Computed values

We ran r2SCAN on Y2Pd4Zn5 [Fmmm] and found that its density of states at the Fermi level is 0.48 per eV per atom.
We ran r2SCAN on RuZn2Ga [P21/m, No. 11] and found that its shear elastic modulus is 54.9 GPa, its elastic modulus is 146 GPa, its Poisson's ratio ν is 0.33, its theoretical density is 9.06 g/cm3, its B is 141 GPa and its universal elastic anisotropy index is 2.8.
We ran r2SCAN+rVV10 on C14H12InN5O8 [Aea2] and found that its number of electrons in occupied 2p states per O atom is 4.7, its band center ε_2p − E_VBM of occupied O states is -2.70 eV, its number of electrons in occupied 2p states per N atom is 3.3, its band center ε_2p − E_VBM of occupied N states is -4.71 eV, its number of electrons in occupied 1s states per H atom is 0.6 and its band center ε_1s − E_VBM of occupied H states is -5.51 eV.
We ran r2SCAN+rVV10 shifted to the HSE06 gap on C4H5NO3 [P212121, No. 19] and found that its threshold energy for direct absorption of 1 per micrometer is 5.83 eV, its calculated excess of the optical onset over the energy gap is 0.00 eV, its threshold energy for direct absorption of 10 per micrometer is 5.84 eV, its direct optical absorption coefficient α at λ = 589 nm is 0.00 per μm and its ideal solar cell efficiency η (thickness L = 0.5 μm, direct absorption) is 0.0 %.
When LaIrAl6 [P4/mmm, No. 123] is calculated with r2SCAN, the shear elastic modulus is 56.7 GPa, the elastic modulus is 142 GPa, the Poisson's ratio ν is 0.26, the theoretical density is 5.28 g/cm3, the B is 96.8 GPa and the universal elastic anisotropy index is 0.03.
When Ti4Zn3Al2 [C2/m, No. 12] is calculated with r2SCAN, the number of electrons in occupied 3d states per Ti atom is 3.1, the titanium 3d band centre (filled states only, Fermi level at zero) is -1.47 eV, the number of electrons in occupied 3d states per Zn atom is 9.9, the zinc 3d band centre (filled states only, Fermi level at zero) is -7.40 eV, the number of electrons in occupied 3p states per Al atom is 2.9 and the aluminum 3p band centre (filled states only, Fermi level at zero) is -3.01 eV.
When KInPu2Cl8 [P2/m] is calculated with r2SCAN+rVV10, the nearest-neighbour Pu–Cl distance is 2.84 Å, the nearest-neighbour K–Cl distance is 3.14 Å and the nearest-neighbour In–Cl distance is 3.16 Å.
When Ho(C2O4)F·4H2O [C2/c, No. 15] is calculated with r2SCAN+rVV10 shifted to the HSE06 gap, the RI (long-wavelength limit) is 1.50, the optical dielectric constant is 2.25, the optical constant n at 589 nm is 1.51, the long-wavelength Δn is 0.079, the double refraction for 589 nm light is 0.083 and the reciprocal dispersive power is 61.